DFT results

[HSE12+SOC] hexagonal Sc2Sn (space group P63/mmc): computed band gap = 0.0 eV
[WC] tetragonal NbW3 (space group P4/mmm): computed band gap = 0.0 eV